Simulation summary

* calcium dihydride (P4_2/mnm): RPA@r2SCAN structural energy difference relative to the P63/mmc form 20.64 meV atom⁻¹
* CaCrRh2 (P4/mmm), 6 GPa: DFT (PBEsol) cell volume per atom 15.2 Å^3/atom
* B2GeMnO6 (R-3), FM state: DFT (PBEsol) E_f -2.02 eV/atom
* Al6TiW (C2/m): MACE-MPA-0 (machine-learned potential) cell volume per atom 14.9 Å^3/atom
* Cu2In2Te3S (C2), +1.6% uniaxial strain along [001]: r2SCAN meta-GGA strain energy 0.844 meV atom⁻¹, uniaxial stress σ (positive in tension) 0.660 GPa
* FeI4Li (P2/m), FM state: r2SCAN+rVV10 E_f -0.88 eV/atom
* In3GaSn4 (Cmmm): MS2 (remark: doubtful: the k-mesh, or the interpolation on it, may be too coarse) electronic DOS in a window of about ±0.2 eV centered on the Fermi energy 0.495 states/eV per atom
* Cd2S7Zn5 (R3m): HSE06 hybrid DFT computed energy gap 2.64 eV
* Pb3S6Sn2Zn (C2/m): DFT (PBEsol) cell volume per atom 23.5 Å^3/atom
* ordered Tl2S0.5Se0.5 (C2/m): rVV10 cell volume per atom 32.3 Å^3/atom
* copper indium ditelluride (Pmn2_1), -3% biaxial strain parallel to (001): r2SCAN meta-GGA a-axis length 4.293 Å, unit cell dimension b 8.605 Å, c lattice constant 6.433 Å, ρ 6.059 g cm⁻³, average nearest-neighbor distance 2.610 Å, minimum first-shell distance around Cu 2.552 Å [measured: unstrained CuInTe2 (chalcopyrite, I-42d): density = 6.1 g/cm³]
* InMgSb (R3m), (0001) in-plane biaxial strain of -3.6%, no out-of-plane cell relaxation: DFT (PBEsol) electronic DOS in a window of about ±0.2 eV centered on the Fermi energy 0.319 states/eV per atom, strain energy 21.88 meV atom⁻¹, average in-plane stress (tensile positive) -3.979 GPa
* Sb2PTe3 (Cm), +0.5% uniaxial strain along [001]: rVV10 (remark: doubtful: the cells may differ in a second way, such as a distortion that only some of them made, so their differences needn't come from the stated change) strain energy -0.926 meV atom⁻¹, uniaxial stress σ (positive in tension) 0.183 GPa
* Al3Co4Ni2 (P-3m1): SevenNet-l3i5 (machine-learned potential) E_f -0.27 eV/atom
* Li2O4Rb2Rh (C2/m): SevenNet-l3i5 (machine-learned potential) E_f -1.31 eV/atom
* WRe2S6 (P-6m2): r2SCAN+D3(BJ) cell volume per atom 18.8 Å^3/atom